DFT results

MgHgS$_{2}$ (space group R3m), neutral S-site vacancy (next to 1 Hg and 3 Mg), 28-atom cell, from the pure elements by MACE-MPA-0+D3(BJ) (machine-learned potential) -> formation energy E$_{f}$ 2.7 eV
Ru$_{2}$GaP (space group P2$_{1}$), (100)-oriented surface, 4.7 Å film by GGA-PBE (remark: doubtful: the gap is so narrow that the bands may be crossed or inverted) -> theoretical direct gap E$_{g}$,dir 0.069 eV
Ga2O3 (space group R-3), (11-20) surface, 7.6 Å film by GGA-PBE -> mean distance to the closest neighbouring atom 1.860 angstrom, z$_{max}$ − z$_{min}$ of the slab's atomic positions 7.230 angstrom, shortest nearest-neighbor distance 1.782 angstrom
CrSnO$_{4}$ (space group Cmmm), (100)-oriented surface, 13.0 Å film by GGA-PBEsol -> workfunction 7.1 eV
Fe$_{3}$Ni$_{2}$ (space group C2/m) by GGA-PBEsol -> electronic density of states near the Fermi level (within about 0.4 eV) 1.066 states/eV per atom, spin polarisation of the electronic states near the Fermi level -50.48 %, largest on-site spin moment 2.606 μ_B; vs experiment: Fe0.6Ni0.4 (alloy, Fm-3m): ordered moment 2.44 μB (polycrystal, for Fe, 298 K, disordered, neutron scattering)
CdCl2-type nickelous iodide, 2D sheet, 2 layers by rev-vdW-DF2 (remark: not the ground state) -> mean distance to the closest neighbouring atom 2.722 angstrom, vertical distance between the top and bottom atoms 9.576 angstrom, mean interlayer spacing ⟨d⟩ 6.547 angstrom
SrCaSi (space group Pnma), (010)-oriented surface, 9.8 Å film by GGA-PBEsol -> surface energy per unit area 0.8 J m⁻²
BeCd$_{4}$Se$_{2}$Te$_{3}$ (space group Cm), (010)-oriented surface, 6.5 Å film by r²SCAN -> surface energy per unit area 0.3 J m⁻²